PBEsol+D3 gives S_P in barium gold phosphide (Ba2AuP) [R3m] (1/7 substitution) (remark: doubtful) a net spin moment of the cell of 0.212 μB and a largest spin moment on one atom of 0.012 μB. DFT (LDA) predicts that Ba_K (site 1 of 2) in ordered Cs1.5Rb0.5KSb [P3m1] (1/8 substitution) (remark: doubtful) has a net spin moment of the cell of 0.000 μB and a largest spin moment on one atom of 0.000 μB. DFT-r2SCAN predicts that Bi_Sn in copper mercury tin telluride (Cu2HgSnTe4) [I-42m] (1/4 substitution) (remark: doubtful) has a net spin moment of the cell of 0.216 μB and a largest spin moment on one atom of 0.019 μB. r2SCAN+D3(BJ) predicts that Pd substituting for Cu in chalcopyrite CuBSe2 [I-42d] (10% Pd) has a net spin moment of the cell of 1 μB and a largest spin moment on one atom of 0.417 μB. DFT-r2SCAN predicts that N substituting for O (3-fold site) in ZnMn2SnO6 [R3] (1 in 24) has a net spin moment of the cell of 31 μB and a largest spin moment on one atom of 4.040 μB. DFT-r2SCAN gives a neutral O vacancy in MnS2O6F2 [P-3] (33-atom cell) a net spin moment of the cell of 15 μB and a largest spin moment on one atom of 4.398 μB. DFT (LDA) predicts that Sb_Se (next to 3 Mg and 1 Zn) in ordered Mg0.4Cd0.2Zn0.4Se [Imm2] (doped with 10% antimony) (remark: doubtful) has a net spin moment of the cell of 0.317 μB and a largest spin moment on one atom of 0.066 μB. r2SCAN+rVV10 predicts that Y_Cd in Cu2CdGeTe4 [I-42m] (1/4 substitution) (remark: doubtful) has a net spin moment of the cell of 0.348 μB and a largest spin moment on one atom of 0.046 μB. DFT-PBEsol gives neutral V_Y in yttrium hafnium oxide (Y2HfO5) [C2/c] (32-atom host supercell) a net spin moment of the cell of 3 μB and a largest spin moment on one atom of 0.790 μB. vdW-DF-cx predicts that Bi substituting for Si in orthorhombic Ba2SiO4 [Pnma] (1 in 4) has a net spin moment of the cell of 1 μB and a largest spin moment on one atom of 0.291 μB. DFT (LDA) gives P_Se in Cd2GeSe4 [I-4] (1/20 substitution) a net spin moment of the cell of 1 μB and a largest spin moment on one atom of 0.746 μB. DFT (LDA) gives S_F (site 2 of 5) in K2HTiF7 [P21/m] (1/28 substitution) a net spin moment of the cell of 1 μB and a largest spin moment on one atom of 0.973 μB.